crystal  symmetry  method  remark  result
rhombohedral CdHfF6  R-3, No. 148  r2SCAN meta-GGA  without LO-TO splitting  top optical phonon 651 cm⁻¹
tetragonal Rh4Zn2TlSn  P4/mmm, No. 123  r2SCAN meta-GGA  -  energy of formation -0.37 eV per atom